Simulation summary

crystal; space group; method; mean distance from the Co site to its first shell of neighbours [Å]
monoclinic H8Co3P2O12; P21/c; HSE; 2.103